{"formula": "ScAgHfS4", "sg": "Imma, no. 74", "xc": "PET-MAD-S 1.6 (machine-learned potential)", "minimum optical phonon frequency ω_min at the Γ point (imaginary modes negative) [cm-1]": 58.58}
{"formula": "CoPt6Ni5", "sg": "Immm, no. 71", "xc": "PET-OMat-S (machine-learned potential)", "minimum optical phonon frequency ω_min at the Γ point (imaginary modes negative) [cm-1]": 82.69}
{"formula": "Pd2AuSn", "sg": "P4/mmm, no. 123", "xc": "DFT (PBEsol)", "minimum optical phonon frequency ω_min at the Γ point (imaginary modes negative) [cm-1]": 86.07}
{"formula": "Sc2FeAl4Ga2", "sg": "I4/mmm", "xc": "DFT (PBEsol)", "minimum optical phonon frequency ω_min at the Γ point (imaginary modes negative) [cm-1]": 83.64}
{"formula": "K2TlBr3", "sg": "Immm", "xc": "PET-OMat-S (machine-learned potential)", "minimum optical phonon frequency ω_min at the Γ point (imaginary modes negative) [cm-1]": 34.55}
{"formula": "carbonyl sulphide", "sg": "R3m, no. 160", "case": "at a pressure of 2 GPa", "xc": "HSE06+D3", "minimum optical phonon frequency ω_min at the Γ point (imaginary modes negative) [cm-1]": 127.6}
{"formula": "Pt3Cu3Ga2", "sg": "Pmmm", "xc": "PET-OMat-S (machine-learned potential)", "minimum optical phonon frequency ω_min at the Γ point (imaginary modes negative) [cm-1]": 62.17}
{"formula": "Na2HgSnSe4", "sg": "I-42m, no. 121", "xc": "SevenNet-l3i5 (machine-learned potential)", "minimum optical phonon frequency ω_min at the Γ point (imaginary modes negative) [cm-1]": -28.51}